Simulation summary

Formula	Symmetry	System	Method	Calculated band gap [eV]
2H-LiNbS2	-	-	HSE06	1.15
CsF6RbSn	P-3m1	P-3m1 configuration, 0% heteroatomic pairs	HSE06@PBE	7.81
Al3B2GaN6	P3m1	at a pressure of 8 GPa	PBEsol	3.64
EuGaO3	C2/m	-	r2SCAN	0.42